| Formula | Symmetry | System | Functional | Remark | Result |
|---|---|---|---|---|---|
| ferroelectric LiNbO3 | R3c | Co on Nb's site | r2SCAN | this charge state isn't settled | shortest Co–O separation, defect charge +5 1.74 Å; magnitude of the Co displacement from its lattice site for defect charge +5 0.74 Å; shortest Co–O separation, defect charge +3 1.80 Å; magnitude of the Co displacement from its lattice site for defect charge +3 0.59 Å; shortest Co–O separation, defect charge +1 1.73 Å; magnitude of the Co displacement from its lattice site for defect charge +1 0.03 Å |
| zinc indium gallium oxide ZnInGaO₄ | No. 160 | Co interstitial | r2SCAN | the guest may have taken a host atom's site; this charge state isn't settled | shortest Co–O separation, defect charge +4 1.79 Å |
| corundum (Al₂O₃) | - | Co atom occupying an Al lattice site | DD-RSH-CAM | this charge state isn't settled | shortest Co–O separation, defect charge +4 1.88 Å; magnitude of the Co displacement from its lattice site for defect charge +4 0.15 Å |